DFT results

Sc2Co2MnFeGe4 in C222, #21; rMS-RPBEl (remark: not the ground state; doubtful: it includes the strain energy of another functional's geometry); formation energy -0.47 eV/atom
RbGaF4 in P4/mmm, #123; DFT-r2SCAN; formation energy -3.01 eV/atom
La2SeO5 in Aem2, #39; rVV10; formation energy -2.70 eV/atom
Lu3N2 in R-3m; r2SCAN+SOC (remark: doubtful: it includes the strain energy of another functional's geometry); formation energy -1.59 eV/atom
SrNa2SiS3Se in Cm; DFT-r2SCAN; formation energy -1.48 eV/atom
ordered Zn0.25Cd0.75Te in Pmm2, #25; PET-MAD-S 1.6 (machine-learned potential); formation energy -0.58 eV/atom
ScIn2BN4 in C2/m, #12; PET-OMat-S (machine-learned potential); formation energy 0.12 eV/atom
ordered TiSi0.5Ge0.5 in Cmmm, #65; DFT-PBEsol; formation energy -0.58 eV/atom
Zn2Sc2Zr in I4/mmm, #139; r2SCAN+SOC; formation energy -0.18 eV/atom
MgSb2F8 in C2/m; PET-MAD-S 1.6+D3(BJ) (machine-learned potential); formation energy -2.85 eV/atom
BaZnS2O8 in R-3, #148; MACE-MPA-0 (machine-learned potential); formation energy -1.98 eV/atom
Ag5Sn in C2, #5; MACE-MPA-0 (machine-learned potential); formation energy -0.01 eV/atom